Zn substituting for Al (11-fold site) in MgPtAl5 [P4/mmm] (1 in 20) was studied in BEEF-vdW, where its density of states N(E) averaged over approximately E_F ± 0.4 eV equals 0.339 states/eV per atom. Within r²SCAN+SOC, the Ta2WMo6 (110) surface [C2/m] (film thickness 8.4 Å) is found to have a density of states N(E) averaged over approximately E_F ± 0.2 eV of 0.776 states/eV per atom. A neutral Al interstitial in Nb3Mo3Al2C4 [P3m1] (48-atom cell) was studied in GGA-PBEsol (remark: doubtful: the cells may differ in a second way, such as a distortion that only some of them made, so their differences needn't come from the stated change), where its density of states N(E) averaged over approximately E_F ± 0.4 eV equals 0.536 states/eV per atom. A 2D sheet of Ge2SeTe [Pmc21] (number of layers: 1) was studied in rev-vdW-DF2, where its formation energy from the elements equals 0.0 eV atom⁻¹. Within PET-OMat-S (machine-learned potential), the FeBi2HfO6 (010) surface [P21/c] (film thickness 12.0 Å) is found to have an E_surf of 0.7 J m⁻². A substitutional nickel impurity at the platinum site (Ni(Pt)) (site 2 of 4) in Zr2Pt9Sn [P4/mmm] (on 1 of 18 sublattice sites) was studied in r²SCAN+rVV10, where its density of states N(E) averaged over approximately E_F ± 0.4 eV equals 0.237 states/eV per atom. Within HSE, a substitutional bromine impurity at the sulfur site (Br(S)) in Cu2HgSiS2Te2 [C2] (on 1 of 8 sublattice sites) is found to have a calculated maximum gap around the Fermi energy of 0.904 eV and a calculated ε(lowest unoccupied) − ε(highest occupied) of 0.000 eV. CoAuAgSn2 [P3m1] was studied in HSE03, where its density of states N(E) averaged over approximately E_F ± 0.2 eV equals 0.364 states/eV per atom, its spin polarisation in the vicinity of the Fermi level equals -18.48 % and its max. atomic spin moment m_s equals 1.450 μ_B.